First-principles data

At the r²SCAN level, ZnSnAsP (P-4) (2 + 2 superlattice) shows a V/N of 23.9 Å3/atom.
According to GGA-PBEsol, Fe2RuRhPt2 (P4mm) (2 + 2 superlattice) has a V/N of 13.2 Å3/atom.